{"formula": "the gas-phase reaction Si(NCO)4 → Si(NCO)3 + NCO", "xc": "a collision-limit estimate on r2SCAN-D4//PBE0-D3(BJ)", "remark": "not checked against measurements", "log10 of an upper bound on the high-pressure rate constant in s⁻¹ (200 °C)": -35.0, "log10 of an upper bound on the high-pressure rate constant in s⁻¹ (300 °C)": -25.5, "log10 of an upper bound on the high-pressure rate constant in s⁻¹ (400 °C)": -18.8}
{"formula": "m-phase HfO2 (P21/c) containing gadolinium at 12.5% and tantalum at 12.5% of all cations", "case": "stress-free, Hf24Gd4Ta4O64 SQS supercell, one configuration", "xc": "HSE", "remark": "not checked against measurements", "mean optical permittivity": 4.33}